Relaxed structures from a DFT study of trisilylamine adsorbed on hydroxylated hexagonal La2O3(0001), with 10.0 OH per nm²

They can include metastable forms and reference structures, such as a clean host or a free molecule. Learned potentials proposed many of the starting structures, and made any amorphous part.

A slab (H21La36NO60Si3), relaxed in r2SCAN+rVV10 with the first 45 atoms held:
121
Lattice="11.7859 0 0 -5.893 10.2069 0 0 0 33" pbc="T T F"
O 1.963 1.134 5
O 5.891 1.134 5
O 9.82 1.134 5
O -0.001 4.536 5
O 3.927 4.536 5
O 7.856 4.536 5
O -1.966 7.938 5
O 1.963 7.938 5
O 5.891 7.938 5
La -0.001 2.267 5.603
La 3.928 2.267 5.603
La 7.856 2.267 5.603
La -1.965 5.67 5.603
La 1.963 5.67 5.603
La 5.892 5.67 5.603
La -3.93 9.072 5.603
La -0.001 9.072 5.603
La 3.928 9.072 5.603
O 3.926 0 7.106
O 7.855 0 7.106
O 11.784 0 7.106
O 1.962 3.402 7.106
O 5.891 3.402 7.106
O 9.82 3.402 7.106
O -0.002 6.805 7.106
O 3.926 6.805 7.106
O 7.855 6.805 7.106
La 1.96 1.131 8.585
La 5.888 1.131 8.585
La 9.817 1.131 8.585
La -0.005 4.533 8.585
La 3.924 4.533 8.585
La 7.853 4.533 8.585
La -1.969 7.936 8.585
La 1.96 7.936 8.585
La 5.888 7.936 8.585
O -0.004 2.265 9.241
O 3.924 2.265 9.241
O 7.853 2.265 9.241
O -1.968 5.668 9.241
O 1.96 5.668 9.241
O 5.889 5.668 9.241
O -3.933 9.07 9.241
O -0.004 9.07 9.241
O 3.924 9.07 9.241
O 1.934 1.138 10.955
O 5.89 1.077 11.003
O 9.846 1.135 10.961
O 5.891 7.978 10.987
O -0.013 4.589 11.13
O -1.931 7.916 11.095
O 1.933 7.933 11.138
O 3.95 4.538 11.207
O 7.818 4.52 11.235
La -0.013 2.232 11.731
La 3.878 2.184 11.684
La 7.9 2.165 11.712
La -2.017 5.672 11.701
La 1.993 5.658 11.71
La -3.958 9.094 11.734
La -0.019 9.109 11.684
La 5.882 5.808 11.771
La 3.971 9.115 11.763
O 0.136 0.216 13.179
O 5.846 2.716 13.229
O 3.674 0.149 13.283
O 2.024 3.054 13.332
O -4.071 7.088 13.253
O 4.104 7.186 13.263
O 8.188 0.179 13.379
O 9.678 2.964 13.364
H 5.872 3.587 13.708
O -1.595 5.77 14.044
O 0.016 8.675 14.015
O 1.666 5.806 14.054
O 5.864 5.099 14.259
La 1.909 1.085 14.681
La 3.608 4.545 14.725
La 8.158 4.596 14.654
La 5.812 0.753 14.84
La 5.915 7.467 14.92
La 2.101 7.956 14.859
La 9.607 1.266 14.985
La -1.987 7.885 14.96
La 0.033 4.569 15.211
O 4.002 2.295 15.637
O 7.419 2.462 15.63
O -4.145 9.066 15.59
O 4.359 9.23 15.573
O 0.051 2.058 15.996
O 7.942 6.412 16.207
O 3.885 6.53 16.153
O -0.002 6.824 16.229
O -2.093 3.897 16.324
O 1.723 9.938 16.255
O 2.079 4.324 16.541
H 4.194 9.128 16.519
H -4.033 9.16 16.544
O -1.4 9.739 16.459
H 3.783 2.259 16.576
H 7.588 2.471 16.58
H 3.57 6.198 17
H 8.121 6.138 17.111
H -1.979 10.12 17.125
H 1.763 0.969 17.2
H -1.828 3.494 17.167
H 0.029 6.989 17.176
H 1.452 9.939 17.177
H 2.011 3.825 17.364
Si 0.426 1.76 17.6
H 8.978 1.311 17.939
H 5.71 7.943 17.891
H -0.862 2.572 18.133
N 11.477 0.359 18.399
H 1.278 2.696 18.435
H -4.051 9.042 18.519
Si 6.265 9.033 18.756
Si 9.921 0.833 18.997
H 3.402 9.75 19.453
H 9.873 1.752 20.158
H 6.027 8.62 20.162

A slab (H21La36NO60Si3), relaxed in r2SCAN+rVV10 with the first 45 atoms held:
121
Lattice="11.7859 0 0 -5.893 10.2069 0 0 0 33" pbc="T T F"
O 1.963 1.134 5
O 5.891 1.134 5
O 9.82 1.134 5
O -0.001 4.536 5
O 3.927 4.536 5
O 7.856 4.536 5
O -1.966 7.938 5
O 1.963 7.938 5
O 5.891 7.938 5
La -0.001 2.267 5.603
La 3.928 2.267 5.603
La 7.856 2.267 5.603
La -1.965 5.67 5.603
La 1.963 5.67 5.603
La 5.892 5.67 5.603
La -3.93 9.072 5.603
La -0.001 9.072 5.603
La 3.928 9.072 5.603
O 3.926 0 7.106
O 7.855 0 7.106
O 11.784 0 7.106
O 1.962 3.402 7.106
O 5.891 3.402 7.106
O 9.82 3.402 7.106
O -0.002 6.805 7.106
O 3.926 6.805 7.106
O 7.855 6.805 7.106
La 1.96 1.131 8.585
La 5.888 1.131 8.585
La 9.817 1.131 8.585
La -0.005 4.533 8.585
La 3.924 4.533 8.585
La 7.853 4.533 8.585
La -1.969 7.936 8.585
La 1.96 7.936 8.585
La 5.888 7.936 8.585
O -0.004 2.265 9.241
O 3.924 2.265 9.241
O 7.853 2.265 9.241
O -1.968 5.668 9.241
O 1.96 5.668 9.241
O 5.889 5.668 9.241
O -3.933 9.07 9.241
O -0.004 9.07 9.241
O 3.924 9.07 9.241
O 5.884 1.046 11.011
O 1.892 1.153 11.04
O 9.89 1.182 11.046
O 5.885 7.94 10.965
O 3.979 4.565 11.11
O 7.779 4.573 11.084
O -1.923 7.88 11.126
O 1.94 7.903 11.133
O -0.003 4.565 11.242
La 3.91 2.206 11.68
La 7.852 2.221 11.686
La 2.045 5.64 11.742
La 5.888 5.789 11.744
La -0.004 9.07 11.659
La 3.984 9.114 11.748
La 0.004 2.256 11.789
La -2.065 5.63 11.751
La -3.968 9.073 11.755
O 5.851 2.762 13.223
O 2.499 3.161 13.328
O 9.171 3.259 13.347
O -4.058 7.151 13.317
O 4.05 7.285 13.317
O 6.003 9.871 13.276
O 3.62 0.126 13.416
O 8.164 0.233 13.402
H 5.885 3.641 13.681
O 0.042 8.673 13.988
O 1.73 5.787 14.121
O -1.672 5.852 14.122
O 5.856 5.182 14.241
O -0.087 2.389 14.293
La 1.928 1.281 14.708
La 5.912 0.77 14.783
La 9.667 1.404 14.833
La 8.066 4.715 14.823
La 5.878 7.83 14.767
La 3.689 4.557 14.856
La -2.003 8.016 14.912
La 2.099 7.97 14.874
La 0 4.637 15.172
O 4.165 2.234 15.72
O 7.449 2.477 15.743
O -4.092 9.382 15.898
O 4.326 9.435 15.885
O 3.871 6.578 16.205
O -3.823 6.654 16.325
O 0.079 6.884 16.268
O -1.869 3.613 16.424
O 1.87 3.569 16.385
O 1.688 9.874 16.408
H 3.636 9.438 16.567
O -1.119 9.649 16.557
H -0.018 1.502 16.683
H 4.007 2.229 16.669
H 7.567 2.187 16.654
H -4.07 8.817 16.677
H 0.964 9.718 17.031
H -1.858 10.078 16.996
H 3.868 6.756 17.148
H -0.03 7.364 17.094
H 1.913 3.504 17.342
H 9.549 3.674 17.309
H 7.969 6.576 17.283
H 5.918 7.676 17.987
H 9.835 1.188 18.122
Si -0.477 1.353 18.079
H 2.58 1.158 18.356
H -0.075 2.581 18.817
N -5.617 10.199 18.847
H 3.945 8.775 18.867
Si 5.416 8.649 18.996
H -3.265 9.021 18.974
Si 1.961 0.118 19.226
H 5.75 8.082 20.33
H 2.194 0.504 20.64
